HSE06-D3(BJ)//r2SCAN+rVV10 gives the clean hexagonal La<sub>2</sub>O<sub>3</sub>(0001) surface (1.20 nm² surface cell) a highest occupied level of the slab (relative to vacuum) of -6.37 eV and a lowest unoccupied level of the slab (relative to vacuum) of -0.98 eV.

HSE06 + transition-state theory with r2SCAN prefactors gives oxygen vacancy in 1:3:2 amorphous In-Ga-Zn oxide (In:Ga:Zn cation ratio) (sample mean) (remark: a learned potential made the glass; not checked against measurements) an activation energy of the defect's diffusivity (charge +2, 100 to 400 °C) of 1.57 eV.

r2SCAN-D4//ωB97X-D3(BJ) gives the gas-phase dissociative ionization e⁻ + SiHF2 → SiF2⁺ + H + 2 e⁻ (remark: not checked against measurements) a thermochemical threshold energy at 0 K of 12.44 eV.

r2SCAN+rVV10//rev-vdW-DF2 predicts that dissociation of adsorbed cyclo[CH(SiI)CHCHCHCH] into adsorbed Cp and adsorbed SiI on Ru/Si-terminated CsCl-type RuSi(110) (remark: not checked against measurements) has a reaction energy (each species adsorbed separately) of 0.48 eV.

DD-PBE0 gives a-In-Ga-Zn-O (In:Ga:Zn = 2:1:3) containing an O_i defect (at a site where it rests at charge 0 as a peroxide ion, with O bonded to Zn at 2.14 Å, In at 2.27 Å, In at 2.34 Å, and O bonded to Zn at 2.06 Å, Zn at 2.07 Å, Ga at 2.23 Å) (remark: a learned potential made the glass; not checked against measurements, and a related check on crystals missed; a single hole may be bound too weakly; one site in one model; includes a lasting rearrangement of the glass) a transition level below conduction band (-1/-2) of 1.02 eV and a transition level above valence band (-1/-2) of 1.99 eV.

transition-state theory on rev-vdW-DF2//r2SCAN+rVV10 predicts that MoO2Cl2 adsorbed on a full inhibitor layer of trimethoxy(propyl)silane (bound by Si(nPr)(OMe)3 → SiC5H13O2* + CH2O* + ½ H2; 2.0 per nm²) on bare W(110) slab (cell footprint 1.48 nm², gas pressure set to 10 Pa) (remark: not checked against measurements; the adsorbed precursor is ionized, so this holds only at about one per cell; the reference layer relaxed to a lower form; with estimated vibrations) has a log10 of the equilibrium fractional coverage by the intact molecule, ignoring reactions (400 °C) of -5.6.

DFT (r2SCAN) predicts that wurtzite Al0.67Sc0.33N with Ge on 6.25% of the cation sites and compensating vacancies on 2.08% of the cation sites (stress-free, one quasi-random Al28Sc16Ge3N48 cell, single domain) (remark: the same calculation in r2SCAN+rVV10 missed its lab check) has a piezoelectric constant d33 of 19.8 pm/V, a piezoelectric constant d31 of -6.7 pm/V, a piezoelectric constant d15 of -2.4 pm/V and a piezoelectric constant d33,f of a clamped film (along c) of 11.97 pm/V.

B2GP-PLYP-D3(BJ)//ωB97X-D3(BJ) predicts that the gas-phase dissociative electron attachment e⁻ + Bi(SiH3)3 → Bi(SiH3)2 + SiH3⁻ (remark: not checked against measurements) has a thermochemical threshold energy at 0 K of 1.07 eV.